Computed values

GGA-PBEsol predicts that tetragonal ScCoAl2 (P4/mmm) (remark: doubtful: the cell and its end members may not have kept one structure) has an energy of mixing from ScAl and CoAl in the Pm-3m structure of 201.7 meV/atom.